compound & symmetry & system & theory & result \\
\hline
WPt6In & P4/mmm & neutral In-on-Pt antisite (next to 4 In and 8 Pt), 32-atom cell & SG4 & density of states within about 0.4 eV of the Fermi level 0.672 states/eV per atom \\
NaLiRa2Ag2As4 & C222 & - & PET-MAD-S 1.6 (machine-learned potential) & transverse speed of sound in a polycrystal 2.003 km/s; elastic Debye temperature 227.3 K \\